{"compound": "AlTa₂C", "space_group": "P6₃/mmc, hexagonal", "system": "Mg substitutional on Ta", "method": "optB86b-vdW on r2SCAN geometries", "remark": "not checked against measurements", "solution energy of Mg relative to bulk Mg and bulk Ta [eV]": 1.54}
{"compound": "otherwise H-covered GaN(0001)", "system": "reaction H2O(g) + C2H5* → OH* + C2H6(g) (exchange with a surface group; the molecule's H atom bonds to the surface group's C atom, and the rest of the molecule stays on the surface) at a surface Ga atom, H on three top atoms in four, a neighbouring Ga bears H, 1.05 nm² cell", "method": "RPBE//r2SCAN+rVV10", "remark": "not checked against measurements", "adsorption energy before reaction (negative if bound) [eV]": -0.70, "reaction energy with both reactants and products at infinite separation [eV]": -0.87, "energy of the adsorbed products relative to the separated reactants, before desorption [eV]": -0.67, "desorption energy of the gaseous product [eV]": -0.21}
{"compound": "Si", "system": "S–As defect pair (S_Si–As_Si), charge 0, spin 1/2, about Cs symmetry, nucleus: Si with 4 Si at 2.36 to 2.37 Å, 5.87 Å from the atom with the most spin, mean of 2 alike", "method": "DD-PBE0 on HSE06 geometries", "remark": "the cell is far too small for this state", "spin density integrated over the atom's Voronoi cell [electrons]": 0.009}
{"compound": "clean m-ZrO₂(-111)", "system": "I atom (in I3Ti; bonded to Ti, and to 2 Zr of the surface) of reacted TiI4 (split into I3Ti (on O and Zr) and I (on Zr)), 0.75 nm⁻² coverage", "method": "r2SCAN ΔSCF on r2SCAN+rVV10 geometries", "remark": "not checked against measurements; other products may be lower", "core-level I 3d5/2 binding-energy shift (relative to I bonded to Ti in gaseous titanium tetraiodide) [eV]": -1.62, "initial-state part of the I 3d5/2 shift (relative to I bonded to Ti in gaseous titanium tetraiodide) [eV]": -0.55, "final-state (screening) part of the I 3d5/2 shift (relative to I bonded to Ti in gaseous titanium tetraiodide) [eV]": -1.07}
{"compound": "short-circuited TiN(111)/Hf₀.₅Zr₀.₅O₂(001)/TiN(111) capacitor with a polar Pca2_1 film and Ti-terminated electrodes", "system": "8 cation planes thick, ordered alloy, rock-salt TiN strained to fit the film, abrupt single-domain model, polarization counted from cubic fluorite, with Sc in place of all the outermost cations and 1/2 O removed for each outermost cation at its top interface, polarized away from the top interface, planes counted from the interface that the polarization points away from", "method": "r2SCAN+rVV10", "remark": "not checked against measurements; the film became distorted at an interface", "average Bader charge of the cations in cation plane 1 [e]": 1.92, "average Bader charge of the cations in cation plane 2 [e]": 2.66, "average Bader charge of the cations in cation plane 3 [e]": 2.67, "average Bader charge of the cations in cation plane 4 [e]": 2.67, "average Bader charge of the cations in cation plane 5 [e]": 2.67, "average Bader charge of the cations in cation plane 6 [e]": 2.65}
{"compound": "Mg substituting for Co at the coincidence interface of Si-terminated CoSi₂(111) with β-Si₃N₄(0001)", "system": "one impurity atom per 0.49 nm², near-coincidence match of 4:1 surface cells, in-plane rotation 0°, misfit accommodated by straining Si₃N₄ -1.2% and -1.2%", "method": "RPBE", "remark": "the same calculation in r2SCAN missed its lab check; an idealized interface, with no sites tried inside the Si3N4; depends on the coverage, as the cell is narrow; the fracture surfaces are metastable; includes a transfer of charge that parted faces wouldn't have", "Rice-Wang change in work of separation per solute atom, solute on the Si₃N₄ fracture surface (negative if embrittling) [eV]": -1.05}
{"compound": "rhombohedral perovskite AlLaO₃", "system": "interstitial C diffusion, path: the lowest for long-range travel, charge -2", "method": "HSE06", "remark": "not checked against measurements", "activation barrier for hopping [eV]": 2.26}
{"compound": "dissociation of adsorbed H₂ into 2 adsorbed H on Al-terminated Al₃Ta(110) precovered with I at 6.5 atoms/nm²", "system": "surface cell area 1.4 nm²", "method": "r2SCAN+rVV10//rev-vdW-DF2", "remark": "the same calculation in rev-vdW-DF2 missed its lab check on clean surfaces' barriers; the surface itself rearranges; the layer rearranges into a lower form than its reference; the layer has a lower arrangement that the search missed; the layer rearranges into a higher form than its reference, and a lower one may exist; the saddle is mainly another motion than the bond's breaking", "activation energy of the reverse reaction from the separately adsorbed products [eV]": 1.30}
{"compound": "OH-terminated amorphous SiO₂ (4.1 OH nm⁻²)", "system": "band of the Si-O stretch of O bonded to Hf and Si (one mode per cell) at the reacting site after the step O-H* + O-Hf(OMe)3* → (O)2Hf(OMe)2* + MeOH (earlier: Hf(OMe)4 monomer binds at O-H and loses OMe as MeOH), cell area 1.5 nm²", "method": "PBEsol", "remark": "such values missed their lab check in r2SCAN+rVV10; one small patch, and a learned potential made the glass; the product may have lower forms", "ν̃_harm [cm^-1]": 1009}
{"compound": "ZrCl₄ + HBr → ZrBrCl₃ + HCl (gas-phase protonolysis)", "method": "ωB97M-V//ωB97X-D3(BJ)", "remark": "this method missed its lab check on transition metals' reaction enthalpies", "enthalpy of reaction at 298 K [kJ/mol]": 1.8, "Gibbs free energy of reaction at 100 °C and 1 bar [kJ/mol]": -1.3, "Gibbs free energy of reaction at 200 °C and 1 bar [kJ/mol]": -2.0, "Gibbs free energy of reaction at 300 °C and 1 bar [kJ/mol]": -2.6, "Gibbs free energy of reaction at 400 °C and 1 bar [kJ/mol]": -3.2}
{"compound": "gaseous SbH2Et", "system": "name: ethyldihydridoantimony", "method": "G0W0@ωB97X-D3(BJ)//ωB97X-D3(BJ)", "binding energy of occupied level 1 counted down from the HOMO, degenerate levels counted once [eV]": 9.1}
{"compound": "F diffusion along the bcc-Mo Σ13 (431)[-111] symmetrical tilt grain boundary", "method": "r²SCAN", "remark": "this method missed its lab check", "Q = E_f + Em along [-111] (E_f = 0 if no defect must form) [eV]": 0.70, "Q = E_f + Em along [2-57] (E_f = 0 if no defect must form) [eV]": 1.69, "minimum activation energy over directions, referenced to bulk diffusion [eV]": 0.13, "Ea,gb(min) − Ea,bulk + ΔE_seg [eV]": -2.29}